Compound  Symmetry  Method  Calculated least direct gap with spin-orbit coupling [eV]
monoclinic lithium hafnium fluoride LiHfF$_5$  No. 15  r²SCAN  7.62
RbTlAl2Br8  R-3  r2SCAN+rVV10  4.30
monoclinic lithium mercury indium bromide LiHgInBr$_4$  No. 12  r2SCAN+rVV10  2.14
delta-Cd(IO$_3$)$_2$  -  r2SCAN+rVV10  3.76
orthorhombic RbTeF$_5$  No. 62  r²SCAN  5.64
tetragonal magnesium zirconium platinum antimonide MgZrPt$_2$Sb$_2$  No. 122  r²SCAN  0.22
monoclinic C$_8$H$_4$O$_6$U  No. 15  r2SCAN+rVV10  2.03
rhombohedral sodium silver tin iodide NaAgSn$_2$I$_6$  No. 146  r2SCAN+rVV10  1.41
cubic rubidium bismuth sulfide Rb$_3$BiS$_3$  No. 198  r2SCAN+rVV10  2.55
cubic sodium lithium thallium antimonide NaLiTlSb  No. 216  r²SCAN  0.21
monoclinic IrI2Br  C2/m  r2SCAN+rVV10  1.40
AuS  C2/m  r2SCAN+rVV10  1.19
TlBaVSe4  P21/m  r2SCAN+rVV10  1.38
orthorhombic strontium lanthanum silver telluride SrLaAgTe$_3$  No. 63  r2SCAN+rVV10  1.39
KSr2AcS4  P2/m  r2SCAN+rVV10  2.10
monoclinic C$_4$H$_3$O$_2$N$_2$I  No. 4  r2SCAN+rVV10  3.24